First-principles data

1. Si(100)-(2×1), with one OH and one H on each dimer, and every OH on the same side of the row, recoil ejection of H from the surface, kick along the outward normal to the H atom, which has 1 H-O bond to the surface and is outermost, 1.18 nm² cell at 0 K: HSE06 on r2SCAN geometries (remark: the same calculation in r2SCAN missed its lab check on differences between elements' cohesive energies) frozen-atom removal energy (to take neutral H far away with every atom frozen) 4.79 eV
2. rearranged form of amorphous SiO2 with F, recoil ejection of O from the surface, kick along the outward normal to the O atom, which has 2 O-Si bonds to the surface and lies 0.80 Å below the highest atom, 1.45 nm² cell at 0 K: HSE06 on r2SCAN geometries (remark: not checked against measurements; a learned potential made the glass) frozen-atom removal energy (to take neutral O far away with every atom frozen) 9.22 eV
3. Si0.5Ge0.5(100)-(2×1), with one H on each dimer atom, then modified (H replaced by F: 3.3 per nm²), recoil ejection of F from the surface, kick along the outward normal to the F atom, which has 1 F-Si bond to the surface and is outermost, 1.22 nm² cell at 0 K: RPBE on r2SCAN geometries (remark: not checked against measurements) frozen-atom removal energy (to take neutral F far away with every atom frozen) 5.60 eV
4. rearranged NH2/NH-functionalized a-Si3N4 surface, recoil ejection of NH2 from the surface, kick along the outward normal to the group NH2 as a whole, which has 1 N-Si bond to the surface and whose N lies 0.75 Å below the highest atom, 1.16 nm² cell at 0 K: DFT-r2SCAN (remark: not checked against measurements; a learned potential made the glass) frozen-atom removal energy (to take neutral NH2 far away with every atom frozen) 4.96 eV
5. bare (111) face of Cu, recoil ejection of Cu from the surface, kick along the outward normal to the Cu atom, which has 9 Cu-Cu bonds to the surface and is outermost, 0.66 nm² cell at 0 K: PBEsol on r2SCAN geometries (remark: the same calculation in r2SCAN missed its lab check on differences between elements' cohesive energies) frozen-atom removal energy (to take neutral Cu far away with every atom frozen) 4.92 eV
6. initially bare TiN(100), then modified (N replaced by 3 F: 5.6 per nm²), recoil ejection of F from the surface, kick along the outward normal to the F atom, which has 1 F-Ti bond to the surface and lies 0.02 Å below the highest atom, 0.71 nm² cell at 0 K: DFT-r2SCAN (remark: not checked against measurements) frozen-atom removal energy (to take neutral F far away with every atom frozen) 6.20 eV